DFT results

1. vanadium tungsten oxide V6WO12 (R-3), neutral O_i center, 38-atom cell: PBEsol density of states within about 0.4 eV of the Fermi level 0.502 states/eV per atom, spin polarisation near the Fermi level 81.31 %, net spin moment of the cell 22 μB, largest spin moment on one atom 1.457 μB
2. hafnium iron germanide HfFe2Ge (Fm-3m), neutral V_Hf center, 32-atom cell, from the pure elements: r2SCAN (remark: doubtful: the run may have ended in a false, metastable or unconverged electronic or spin state) formation energy 2.0 eV
3. intermetallic CaLaZnIn(110) surface (F-43m), 10.7 Å film: vdW-DF3-opt1 work function 3.5 eV
4. intermetallic NaIn3 (Pm-3m), neutral O_i center, 32-atom cell: PBEsol density of states within about 0.4 eV of the Fermi level 0.391 states/eV per atom